DFT results

| crystal | space group | system | functional | remark | ionization energy [eV] | lab value |
|---|---|---|---|---|---|---|
| lithium silver fluoride LiAgF2 | Pmn21 | (110) surface plane, 8.5 Å thick film | DFT (LDA) | - | 6.81 | - |
| SnSSe | P3m1 | sheet, 2 layers thick | rev-vdW-DF2 | - | 6.18 | - |
| In4Te2SeS | Cm | sheet, 2 layers thick | HSE06@PBE | doubtful | 5.36 | - |
| low quartz (SiO2) | - | (0001) surface plane, 10.9 Å thick film | DFT (PBEsol) | - | 8.38 | SiO2 (amorphous): ionisation energy = 9.4 eV |